First-principles data

Within r2SCAN+rVV10, amorphous Hf54Bi28Si18 oxide (remark: a learned potential made the glass) is found to have an amorphous limit of thermal conductivity (Cahill–Pohl) at room temperature of 0.76 W m⁻¹ K⁻¹, a high-temperature amorphous limit of thermal conductivity (Cahill–Pohl) of 0.81 W m⁻¹ K⁻¹, a longitudinal sound velocity of 4.05 km/s and a S-wave velocity of 2.16 km/s. Within r2SCAN+rVV10, non-crystalline Hf0.54Ti0.24Zr0.22Ox (remark: a learned potential made the glass) is found to have an amorphous limit of thermal conductivity (Cahill–Pohl) at room temperature of 1.0 W m⁻¹ K⁻¹, a high-temperature amorphous limit of thermal conductivity (Cahill–Pohl) of 1.2 W m⁻¹ K⁻¹, a longitudinal sound velocity of 5.29 km/s and a S-wave velocity of 2.77 km/s. Within r2SCAN+rVV10, non-crystalline As0.34Se0.23S0.22Ag0.21 (remark: a learned potential made the glass; its conductivities tend to be high) is found to have an amorphous limit of thermal conductivity (Cahill–Pohl) at room temperature of 0.38 W m⁻¹ K⁻¹, a high-temperature amorphous limit of thermal conductivity (Cahill–Pohl) of 0.39 W m⁻¹ K⁻¹, a longitudinal sound velocity of 2.90 km/s and a S-wave velocity of 1.42 km/s. non-crystalline Se0.55Sb0.25Ge0.1Te0.1 was studied in r2SCAN+rVV10 (remark: a learned potential made the glass; its conductivities tend to be high), where its amorphous limit of thermal conductivity (Cahill–Pohl) at room temperature equals 0.25 W m⁻¹ K⁻¹, its high-temperature amorphous limit of thermal conductivity (Cahill–Pohl) equals 0.25 W m⁻¹ K⁻¹, its longitudinal sound velocity equals 2.11 km/s and its S-wave velocity equals 1.16 km/s. Within r2SCAN+rVV10, non-crystalline Zn0.41In0.28Sn0.24W0.07O1.52 (remark: a learned potential made the glass) is found to have an amorphous limit of thermal conductivity (Cahill–Pohl) at room temperature of 0.84 W m⁻¹ K⁻¹, a high-temperature amorphous limit of thermal conductivity (Cahill–Pohl) of 0.92 W m⁻¹ K⁻¹, a longitudinal sound velocity of 4.59 km/s and a S-wave velocity of 2.26 km/s. non-crystalline Se0.55Te0.38Ge0.07 was studied in r2SCAN+rVV10 (remark: a learned potential made the glass; its conductivities tend to be high), where its amorphous limit of thermal conductivity (Cahill–Pohl) at room temperature equals 0.23 W m⁻¹ K⁻¹, its high-temperature amorphous limit of thermal conductivity (Cahill–Pohl) equals 0.23 W m⁻¹ K⁻¹, its longitudinal sound velocity equals 2.07 km/s and its S-wave velocity equals 1.12 km/s. non-crystalline silicon-nitrogen (95 at.% Si and 5 at.% N, 2.368 g/cc) was studied in r2SCAN+rVV10 (remark: a learned potential made the glass), where its amorphous limit of thermal conductivity (Cahill–Pohl) at room temperature equals 1.1 W m⁻¹ K⁻¹, its high-temperature amorphous limit of thermal conductivity (Cahill–Pohl) equals 1.3 W m⁻¹ K⁻¹, its longitudinal sound velocity equals 7.80 km/s and its S-wave velocity equals 4.44 km/s. Within r2SCAN+rVV10, non-crystalline Se0.73Sn0.15Ge0.12 (remark: a learned potential made the glass; its conductivities tend to be high) is found to have an amorphous limit of thermal conductivity (Cahill–Pohl) at room temperature of 0.26 W m⁻¹ K⁻¹, a high-temperature amorphous limit of thermal conductivity (Cahill–Pohl) of 0.26 W m⁻¹ K⁻¹, a longitudinal sound velocity of 2.21 km/s and a S-wave velocity of 1.20 km/s. Within r2SCAN+rVV10, amorphous Si20Ge14Se50S16 (remark: a learned potential made the glass; its conductivities tend to be high) is found to have an amorphous limit of thermal conductivity (Cahill–Pohl) at room temperature of 0.28 W m⁻¹ K⁻¹, a high-temperature amorphous limit of thermal conductivity (Cahill–Pohl) of 0.29 W m⁻¹ K⁻¹, a longitudinal sound velocity of 2.40 km/s and a S-wave velocity of 1.32 km/s. non-crystalline Al0.61Hf0.18Si0.14Zr0.07O1.7 was studied in r2SCAN+rVV10 (remark: a learned potential made the glass), where its amorphous limit of thermal conductivity (Cahill–Pohl) at room temperature equals 1.2 W m⁻¹ K⁻¹, its high-temperature amorphous limit of thermal conductivity (Cahill–Pohl) equals 1.5 W m⁻¹ K⁻¹, its longitudinal sound velocity equals 6.36 km/s and its S-wave velocity equals 3.43 km/s. Within r2SCAN+rVV10, non-crystalline aluminum silicon oxynitride (Al0.56Si0.44O0.688N0.688) (remark: a learned potential made the glass) is found to have an amorphous limit of thermal conductivity (Cahill–Pohl) at room temperature of 1.5 W m⁻¹ K⁻¹, a high-temperature amorphous limit of thermal conductivity (Cahill–Pohl) of 2.1 W m⁻¹ K⁻¹, a longitudinal sound velocity of 8.87 km/s and a S-wave velocity of 4.95 km/s. Within r2SCAN+rVV10, non-crystalline silicon zirconium oxynitride (Si0.83Zr0.17O1.556N0.296) (remark: a learned potential made the glass) is found to have an amorphous limit of thermal conductivity (Cahill–Pohl) at room temperature of 1.1 W m⁻¹ K⁻¹, a high-temperature amorphous limit of thermal conductivity (Cahill–Pohl) of 1.3 W m⁻¹ K⁻¹, a longitudinal sound velocity of 6.10 km/s and a S-wave velocity of 3.54 km/s.